Simulation summary

PET-OMat-S (machine-learned potential) predicts that Cu3FeSi6N6 (space group P-31m) (remark: without LO-TO splitting) has a top optical phonon of 1268 cm-1.

PBEsol predicts that BeHF (space group I212121) (remark: without LO-TO splitting) has a top optical phonon of 2023 cm-1.